Crystal	Space group	Theory	Volume [A^3/atom]
Zn2ScY	P4/mmm, no. 123	PET-MAD-S 1.6 (machine-learned potential)	20.6